1. CoFeHfSc (space group No. 99): DFT-r2SCAN magnetisation 0.036 T, spin polarisation at Fermi level 30 %
2. GaFeRh2 (space group No. 123): DFT-r2SCAN colour CIELAB (L*) 80, colour CIELAB (a*) 2, colour CIELAB (b*) -1, colour CIELAB (C*) 2
3. Bi5AgTe8 (space group No. 216): r2SCAN+rVV10 band centre from the valence band top (filled shells, Te 5s) -10.50 eV, electrons per atom (filled shells, Te 5p) 4.4, band centre from the valence band top (filled shells, Te 5p) -1.95 eV
4. MnPd2Cu (space group P4/mmm): DFT-r2SCAN bulk modulus 156 GPa
5. C6H20CoN2O12 (space group No. 2): r2SCAN+U+rVV10 elastic constant (C44) 12.7 GPa, elastic constant (C55) 6.0 GPa, elastic constant (C66) 6.6 GPa, elastic constant (C14) 0.8 GPa, elastic constant (C15) -1.5 GPa, elastic constant (C16) 0.0 GPa
6. Ta4NbCr (space group P4/mmm): DFT-r2SCAN quadrupole coupling size (Cr) 2.28 MHz, highest NQR line (Cr) 1.14 MHz
7. ZnMg5Ba6 (space group No. 65): DFT-r2SCAN reflectance (450 nm) 49 %, reflectance (550 nm) 57 %, reflectance (633 nm) 50 %, reflectance (650 nm) 49 %
8. InZn5Ag6 (space group No. 65): DFT-r2SCAN reflectance (450 nm) 68 %, reflectance (550 nm) 70 %, reflectance (633 nm) 73 %, reflectance (650 nm) 74 %
9. AuWNb2 (space group No. 65): DFT-r2SCAN mean Bader charge (Nb) 0.63 e, mean Bader charge (W) -0.44 e, mean Bader charge (Au) -0.81 e
10. Ni2LaCaSb2 (space group No. 194): DFT-r2SCAN formation energy -0.8 eV/atom
11. C6H10N4O (space group No. 2): r2SCAN+rVV10 shifted to the HSE06 gap onset of direct absorption at 1 per μm 5.18 eV, computed onset above band gap 0.07 eV, onset of direct absorption at 10 per μm 5.35 eV, direct absorption at 589 nm 0.00 per μm, efficiency of an ideal solar cell 0.5 μm thick by direct absorption 0.0 %
12. PdBa2As2 (space group No. 12): DFT-HSE06 computed band gap 0.0 eV
13. C10H9ClCuN2O5 (space group No. 12): r2SCAN+rVV10 site moments (N) 0.05 μB, site moments (Cu) 0.67 μB
14. GaPt6Pd2 (space group No. 136): DFT-r2SCAN colour CIELAB (L*) 86, colour CIELAB (a*) 1, colour CIELAB (b*) 4, colour CIELAB (C*) 4
15. Ni2HfSi3 (space group No. 139): DFT-r2SCAN computed band gap 0.0 eV
16. FeK6F12 (space group No. 148): r2SCAN+U distance to the valence top of the other spin 0.83 eV
17. ordered Sc3AsSe0.5S1.5 (space group No. 12): DFT-r2SCAN permittivity at 633 nm (ε1) 1.9, permittivity at 633 nm (ε2) 3.8
18. InMnYTe3 (space group No. 63): DFT-HSE06 computed least direct gap 1.56 eV, computed band gap with spin-orbit coupling 1.41 eV
19. Mn4NbMg (space group No. 216): DFT-r2SCAN bulk modulus 62 GPa
20. Bi4Ca12N3Se (space group No. 229): r2SCAN+rVV10 mean Bader charge (Ca) 1.36 e, mean Bader charge (Bi) -2.14 e, mean Bader charge (N) -2.07 e, mean Bader charge (Se) -1.57 e
21. CuLaCa (space group No. 107): r2SCAN+rVV10 reflectance (450 nm) 54 %, reflectance (550 nm) 60 %, reflectance (633 nm) 61 %, reflectance (650 nm) 61 %
22. ErAuAl (space group Pnma): DFT-r2SCAN interband ε2 (0.5 eV) 50, interband ε2 (0.75 eV) 36, interband ε2 (1 eV) 34, interband ε2 (1.25 eV) 29, interband ε2 (1.5 eV) 22, interband ε2 (2 eV) 18
23. MgCu4Sn-type Ni4MgPr: DFT-r2SCAN net moment without 4f moments 0.68 μB per formula unit, magnetisation without 4f moments 0.090 T, spin polarisation at Fermi level percent without 4f moments -51
24. Pd5CoSe (space group No. 123): DFT-r2SCAN plasma frequency 2.92 eV, rms Fermi velocity 3.58 ×10⁵ m/s, resistivity times mean free path 23.6 ×10⁻¹⁶ Ω m², lowest plasma frequency 2.81 eV, highest plasma frequency 3.13 eV, resistivity times mean free path along best axis 22.7 ×10⁻¹⁶ Ω m²